Computed values

compound, system, method, remark, result
a free-standing (100) film of 8 cation layers cut from anatase (I41/amd) TiO2, "2×1 cell, with 7 H2O taken up on each face per 72 Å² cell", PBEsol on r²SCAN+rVV10 geometries, not checked against measurements; these methods wrongly put other TiO2 phases below rutile, energy relative to the bulk rutile (P42/mnm) phase and free H2O at 0 K -245.9 meV per cation; energy of the crystal that it was cut from relative to the bulk rutile (P42/mnm) phase -63.4 meV per cation
unsupported 4-cation-layer slab model of the rutile (P42/mnm) GeO₂ (110) surface, "(2×1) surface cell of 36 Å², 1 H₂O adsorbed per side", r²SCAN+rVV10, not checked against measurements, energy relative to the bulk rutile (P42/mnm) phase and free H2O at 0 K 199.4 meV per cation